Computed values

We ran DFT (PBEsol) on tetragonal Pd6PtFe7 (P4/mmm, tetragonal) and found that its ΔE_f is -0.07 eV/atom.

When monoclinic TiSiO4 (C2, monoclinic) is calculated with MACE-MPA-0+D3(BJ) (machine-learned potential), the ΔE_f is -3.00 eV/atom.